Computed values

DFT (PBE) run on tetragonal Ni8 P1 (No. 139) finished: ρ = 8.59 g/cc, decomposition energy (negative if stable) = 82 meV per atom, cohesive energy of the solid = 4.73 eV/atom, DOS at the Fermi level = 1.21 per eV per atom
DFT (PBE) run on hexagonal Al2 Sc1 (No. 194) finished: ρ = 3.01 g/cc, decomposition energy (negative if stable) = 6 meV per atom, cohesive energy of the solid = 4.14 eV/atom, DOS at the Fermi level = 0.64 per eV per atom [lab value: Al2 Sc1 (Fd-3m): density 3.017 g/cm³ (X-ray density)]
r²SCAN+rVV10 run on orthorhombic Cl3 K2 Tl1 (No. 63) finished: ρ = 3.57 g/cc, decomposition energy (negative if stable) = 13 meV per atom, cohesive energy of the solid = 3.27 eV/atom
DFT (r2SCAN) run on orthorhombic Mn1 Pb4 S5 (No. 59) finished: ρ = 6.57 g/cc, decomposition energy (negative if stable) = 39 meV per atom, cohesive energy of the solid = 3.64 eV/atom
hybrid DFT (HSE06) run on triclinic Ag5 Cl7 (No. 2) finished: ρ = 4.27 g/cc, decomposition energy (negative if stable) = 37 meV per atom
DFT (r2SCAN) run on orthorhombic Ge1 Mn1 Rh1 (No. 46) finished: ρ = 8.68 g/cc, decomposition energy (negative if stable) = -81 meV per atom, cohesive energy of the solid = 4.71 eV/atom, DOS at the Fermi level = 0.37 per eV per atom
DFT (r2SCAN) run on monoclinic K2 O11 V4 (No. 5) finished: ρ = 2.70 g/cc, cohesive energy of the solid = 5.50 eV/atom
DFT (r2SCAN) run on monoclinic Gd2 O7 Os1 (No. 4) finished: ρ = 6.73 g/cc, cohesive energy of the solid = 5.93 eV/atom
r²SCAN+U run on V7O8 (C2) finished: ρ = 5.18 g/cc, decomposition energy (negative if stable) = 10 meV per atom
r²SCAN+U run on monoclinic Fe3 O6 V1 (No. 5) finished: ρ = 4.79 g/cc, decomposition energy (negative if stable) = 34 meV per atom
r²SCAN+rVV10 run on trigonal K1 S3 Tl5 (No. 157) finished: ρ = 7.05 g/cc, decomposition energy (negative if stable) = 11 meV per atom, cohesive energy of the solid = 3.00 eV/atom
r²SCAN+rVV10 run on cubic Cl6 Cs2 Gd1 Na1 (No. 225) finished: ρ = 3.58 g/cc, decomposition energy (negative if stable) = -28 meV per atom, cohesive energy of the solid = 4.00 eV/atom [lab value: density 3.52 g/cm³]
DFT (r2SCAN) run on BaCo(CO3)2 (R-3m) finished: ρ = 4.30 g/cc, decomposition energy (negative if stable) = 29 meV per atom, cohesive energy of the solid = 5.79 eV/atom
DFT (r2SCAN) run on La5Au6In7 (Amm2) finished: ρ = 9.94 g/cc, cohesive energy of the solid = 3.94 eV/atom, DOS at the Fermi level = 0.46 per eV per atom
DFT (PBE) run on trigonal Eu1 In2 (No. 164) finished: ρ = 7.44 g/cc, decomposition energy (negative if stable) = 43 meV per atom, cohesive energy of the solid = 2.65 eV/atom, DOS at the Fermi level = 0.69 per eV per atom
DFT (r2SCAN) run on triclinic B2 Ca2 O5 (No. 2) finished: ρ = 2.75 g/cc, decomposition energy (negative if stable) = 2 meV per atom, cohesive energy of the solid = 6.48 eV/atom [lab value: B2 Ca2 O5 (P21/c): density 2.85 g/cm³]